First-principles data

r2SCAN+rVV10 run on amorphous Si₄₀C₄₄H₆₀ (SiC:H, [H] = 42 at.%), reaction Si-H + CH3OH → Si-OCH3 + H2 of one molecule with one Si-H bond, at one 1.48 Å bond picked as typical, with the attacked Si bonded to 1 H and 3 C, and the leaving H to 1 Si, in the product (remark: the glass is a bond-switching model) finished: net atomic charge on the attacked Si (Bader) = 2.86 e, Bader charge on the O atom of the molecule = -1.39 e
HISS run on zinc-blende GaAs (space group F-43m), interstitial W, net spin 3 μB at charge +3 and 2 μB at charge +2 (remark: such values missed their lab check) finished: emission FWHM at 0 K for electron capture in charge state +3 = 0.13 eV
ωB97M-V/SMD//B3LYP-D4 run on the aqueous cleavage of the Al-O bond of AlCl2(H2O)-OAl(OH)2(H2O) (a cluster model of Al2O3) by H2O2 (keeping its O-O bond), 3 further explicit waters, etchant at 1 mol/L, a path on which the metal first binds the new group (remark: this method missed its lab check; the metal has fewer neighbors than in many solids, so may react far more easily than its film; the metal may hold too few waters; ωB97M-V's barriers on metals are below measured ones; forms with a further bridge, which can be much lower, were left out) finished: Gibbs free energy barrier at 25 °C (largest rise from the reactants or any preceding minimum) = 53.0 kJ mol⁻¹, base-10 logarithm of the per-bond Eyring rate in s⁻¹ at 25 °C and an etchant concentration of 1 mol L⁻¹ = 3.5
r2SCAN + T-matrix and Boltzmann transport run on rutile SnO₂ (space group P4₂/mnm), Li interstitial, charge +1, no free-carrier scattering, 1e20 defects/cm³, averaged over directions (remark: this method missed its lab check on dopants that give free carriers; the defect's scattering is probably a little low) finished: κph at T = 200 K = 62.5 W/m·K, κph at T = 400 K = 29.3 W/m·K, κph at T = 600 K = 19.1 W/m·K
r2SCAN molecular dynamics run on clean TiN(100), one impact of a neutral 25 eV Ar atom, incident along the normal, aimed at a point 0.1 Å from the middle of the widest gap between the top atoms, on a line that passes 1.40 Å from N at the top and 1.58 Å from N at the top, slab at 0 K, depths below the host's highest atom, negative above it (remark: one trajectory, not a mean) finished: substrate kinetic energy Ek at 1.2 fs = 0.00 eV, substrate kinetic energy Ek at 7.1 fs = 0.00 eV, substrate kinetic energy Ek at 13 fs = 0.00 eV, substrate kinetic energy Ek at 19 fs = 0.05 eV, substrate kinetic energy Ek at 25.5 fs = 0.89 eV, substrate kinetic energy Ek at 32.4 fs = 4.68 eV
HSE06+rVV10 on r2SCAN+rVV10 geometries run on individual V atom on a free-standing 1H-MoSe₂ membrane with a hole of one Mo atom and the six Se atoms bonded to it (remark: not checked against measurements; the top is a crossing of two electronic states; the empty opening is metastable; a trap on the path costs more to leave; leaving the opening costs more) finished: through-sheet diffusion barrier from where the atom lands = 0.08 eV
RPBE//rev-vdW-DF2 run on the reaction Cu(dmap)2* → Cu(CH3N(CH3)CH2C(CH3)O)(dmap)* + H* on Al/Cu-terminated η2-CuAl(001) (axes b < c < a), dmap: 1-dimethylamino-2-propoxide (remark: this method puts whole depositions too far uphill) finished: ΔE of reaction with adsorbates at infinite separation = 0.85 eV
hybrid DFT (HSE06) run on rutile TiO2 (space group P42/mnm), F on O's site next to F on O's site, charge +1, spin 1/2, about C1 symmetry, nucleus: O with 3 Ti at 1.86 to 2.04 Å, 2.04 Å from the atom with the most spin (remark: this charge is never the stable one) finished: ¹⁷O principal hyperfine coupling constant (smallest in magnitude) = 0.69 MHz, oxygen-17 hyperfine interaction tensor eigenvalue with the middle absolute value = 7.42 MHz, largest-magnitude principal value of the ¹⁷O hyperfine tensor = 8.65 MHz, core-polarization contribution to the ¹⁷O isotropic hyperfine coupling constant = -0.93 MHz
r2SCAN+rVV10 run on BiSbTe₃ (space group P2/m), substitutional Ta impurity at the Sb site, an ordered alloy (remark: the spin is unsure) finished: unpaired-spin count for q = +2 = 0.0, unpaired-spin count for q = +1 = 1, unpaired-spin count for q = 0 = 2, on-site magnetic moment of Ta in the +1 charge state, integrated over the PAW sphere = 0.66 Bohr magnetons, on-site magnetic moment of Ta in the 0 charge state, integrated over the PAW sphere = 1.06 Bohr magnetons
LDA on r2SCAN+rVV10 geometries run on a shorted capacitor of wurtzite Al0.86B0.14N (0001) between N-ended NbN(111) electrodes, 8 cation planes thick, ordered alloy with zigzag chains of the rarer cation, rock-salt NbN strained to fit the film, single domain (remark: the same calculation in r2SCAN+rVV10 missed its lab check; an electrode reconstructed; an interface reacted; includes any change in the interface's bonding) finished: change in the interfacial barrier EC − EF on ferroelectric switching (P away from minus toward the electrode) = 0.95 eV
HSE06 on r2SCAN geometries run on amorphous In-Ga oxide (In:Ga = 1:2), In atom (bonded to 6 O at 2.06 to 2.63 Å), defect-free, quenched sample 6 (remark: such values missed their lab check, which had only other elements; a learned potential made the glass) finished: ¹¹⁵In nuclear quadrupole coupling constant (C_Q) = -261 MHz
ωB97M-V/SMD//B3LYP-D4 run on first intermediate on the HF₂⁻ route, with NH₄⁺, for aqueous cleavage of the Si–Ge bond of SiH(GeH₃)₂–GeH₃ (cluster model of SiGe), 3 further explicit waters, etchant at 1 mol/L, its parts already together, associative path; at this point: adduct finished: Wiberg bond order (WBO) of the silicon–germanium bond to the leaving group = 0.74, central Si atomic charge (IAO) = 0.48 e, IAO partial charge of the leaving germanium atom = 0.00 e, Si-F Wiberg bond order (new bond) = 0.30
optB88-vdW//rev-vdW-DF2 run on SiOC(CH3)(CHC(CH3)(O)) adsorbed on Sc/Si-terminated ScSi(010) (axes c < a < b) (remark: the same calculation in rev-vdW-DF2 missed its lab check) finished: formation energy ΔEf with respect to gaseous CH₄, H₂O, SiH₄ and H₂ = 2.16 eV
PW6B95-D3(BJ)//ωB97X-D3(BJ) run on gas-phase ligand exchange MoCp2Cl2 + BH3 → MoHCp2Cl + BH2Cl (remark: not checked against measurements) finished: enthalpy of activation at 298 K (singlet pathway, from separated reactants) = 34.6 kJ mol⁻¹
DFT (r2SCAN) run on Mo (space group Im-3m), cleavage through a sheet of Be on Mo sites in the (100) plane, 2.52 Be per nm² or 1 per 4 primitive cells of the plane, neutral cell, cut between atomic planes 1.58 Å apart (remark: r2SCAN probably overstates the clean faces' magnetism) finished: ideal work of separation (rigid, fully separated) = 6.917 J/m^2
HSE06 ΔSCF on r2SCAN+rVV10 geometries run on clean MgO(100) surface, Si atom (in Cl3Si; bonded to 3 Cl, and to Mg of the surface) of the adsorbed product of the step Si2Cl6 → SiCl3* + SiCl3* (SiCl3 = trichlorosilyl), coverage 0.71 per nm² (remark: not checked against measurements; the product may have lower forms) finished: Si 2p3/2 binding energy minus that of Si bonded to 3 Cl and Si in gaseous Si₂Cl₆ = -3.48 eV
r2SCAN+rVV10//rev-vdW-DF2 run on the reaction Mo(C6H6)2(g) + 8 SiHCl3(g) → MoSi2(s) + 2 C6H6(g) + 6 SiCl4(g) + 4 H2(g) (remark: this method missed its lab check, putting depositions too far uphill) finished: reaction energy (electronic) = -2.94 eV, reaction Gibbs energy at 200 °C with all gaseous species at partial pressures of 1 bar = -4.23 eV, reaction Gibbs energy at 300 °C with all gaseous species at partial pressures of 1 bar = -4.47 eV, reaction Gibbs energy at 400 °C with all gaseous species at partial pressures of 1 bar = -4.71 eV
r2SCAN with HSE06 band edges run on Ga3AlP4 (space group P-43m), interstitial Co, an ordered alloy, with the pure elements as reservoirs (remark: a lower state may be missing; not checked against measurements) finished: E_form (EF at midgap) = 1.90 eV, defect charge state q (EF at midgap) = 1 e
DFT (r2SCAN) run on Cu3Sn (space group Pmmn), D0a structure, axes b < c < a, in tension along [100], other stresses relaxed (remark: this method missed its lab check) finished: tensile σ_ideal (first true-stress peak) = 5.92 GPa, σ_ideal/E = 0.046
LAK on r2SCAN geometries run on Ga-Zn-O in the amorphous phase (Ga:Zn at. ratio 2:1), O atom (bonded to 3 Ga; 3.79 Å from the defect) at an O vacancy with one H 3.5 Å away (charge -1; as H on metal; the missing O was bonded to 2 Ga and 1 Zn; the metals nearest to the vacant site are Ga at 1.3 Å, Ga at 1.8 Å, Zn at 2.1 Å, Ga at 3.2 Å and Ga at 3.5 Å) (remark: such values missed their lab check; a learned potential made the glass; metals trap two of the electrons) finished: nuclear quadrupole coupling constant C_Q of ¹⁷O = 4.94 MHz
r2SCAN + Landauer transport run on the fcc Al(111) / 7 atomic planes of N-terminated rock-salt TaN(111) / fcc Al(111) junction, listed from the bottom up, matched at 16:13:16 surface cells, strained by up to 0.5%, each crystal's close-packed rows turned from the last one's by 14° then 14°, the two leads aligned (remark: this method missed its lab check on sharp joins of pure metals; an idealized interface; a form of nearly equal energy has another resistance; a layer is distorted or partly rebuilt) finished: resistance–area product (RA) = 11.0 fΩ m², G/A (Landauer) = 0.08561 ×10¹⁵ S/m²
r2SCAN ΔSCF on r2SCAN+rVV10 geometries run on La₂O₃(0001) (hexagonal phase, clean surface), Cl atom (bonded to Hf, and to 2 La of the surface) of intact adsorbed HfCl4, coverage 0.83 per nm² (remark: its lab check passed, but had no case like this; a little less sure, as it converged slowly) finished: EB(Cl 2p3/2) (adsorbate-free surface E_vac = 0, calibrated to one experimental line) = 203.38 eV
harmonic transition-state theory on optB88-vdW//rev-vdW-DF2 run on the reaction Si2H6* → 2 SiH3* on Ru(10-15) precovered with 2.4 Me-amd per nm², 1.69 nm² cell, Me-amd: N,N'-dimethylacetamidinate (remark: the same calculation in rev-vdW-DF2 missed its lab check on clean surfaces' barriers; the barrier may be far too high, as the path may not begin at the reactant's lowest pose; any barrier to entering the layer is left out; only an estimate, as no saddle converged) finished: log10(reaction probability per collision from the gas) at 300 °C, site blocking by the layer ignored = 0.0
DFT-PBEsol run on 3C-SiC (space group F4̄3m), Mo interstitial, in the lowest form on its migration path (remark: not checked against measurements) finished: min eig(Pij), elastic dipole tensor, q = +1, EF − E_VBM = 0 (positive for expansion) = 20.5 eV, intermediate principal value of the elastic dipole tensor (positive = expansive) for charge state +1, Fermi level at the VBM = 22.7 eV, largest elastic dipole eigenvalue at charge +1, Fermi energy at the valence-band maximum (positive if the lattice expands) = 29.7 eV